Calculated properties

According to vdW-DF-cx, Zn₆SeTe₅ (#156) (+2% [11̄00] uniaxial strain) has a volume of 28 Å³ per atom.
According to vdW-DF-cx, TaVN2 (P-6) (+2% biaxial strain in the (0001) plane) has a computed band gap of 0.0 eV.
At the DFT (r2SCAN) level, LaTaO4 (P-4m2) shows a computed smallest direct gap of 2.843 eV.
At the DFT (r2SCAN) level, Al₂AsSb (#160) (+1% [112̄0] uniaxial strain) shows a lattice constant a of 4.193 Å, a lattice constant c of 20.56 Å, a density of 3.963 g/cm³, a mean distance to the nearest neighbour of 2.519 Å, a shortest distance from Al to its first shell of neighbours of 2.465 Å and a longest distance from Al to its first shell of neighbours of 2.668 Å.